First-principles data

Crystal & Symmetry & Method & Result \\
\hline
monoclinic PrNdSb4 & C2/m, monoclinic & rev-vdW-DF2 & volume 29.4 Å³ per atom \\
alpha-quartz-type BeF2(01-12) surface & - & r2SCAN & surface energy 0.84 J/m² \\
cubic Ba2NiWO6 & Fm-3m, cubic & HSE06, on the structure from r2SCAN+U & electronic permittivity 4.52 \\
W3O8 & Pbam & r2SCAN+U & net magnetic moment 0.00 μB per atom \\